HfB12 [Fm-3m]
functional: r²SCAN
shear elastic modulus: 215 GPa
elastic modulus: 497 GPa